| formula | space group | theory | elastic stiffness c13 [GPa] | elastic stiffness c33 [GPa] | elastic stiffness c44 [GPa] | VRH Poisson's ratio | isotropic aggregate VP [km/s] | vt (polycrystal) [km/s] |
|---|---|---|---|---|---|---|---|---|
| intermetallic ZrGaAl2 | I4/mmm | HSE06 | 41.71 | 219.9 | 92.25 | 0.182 | 6.690 | 4.172 |